The etch step (*Si)2SiCl2 + H(g) → (*Si)SiHCl2 + *Si• (H• breaking the Si-Si back bond; once the site has reacted with 1 Cl2) on mono-Cl-terminated Si(111), one Cl per top-layer Si (periodic surface cell, 1.15 nm² in area) was studied in r2SCAN+rVV10 (remark: an adsorbed atom starts beneath the surface; includes the strain of a crowded layer; other bonds change too), where its zero-point vibrational energy correction to the reaction energy, separated reactants to product equals 0.21 eV.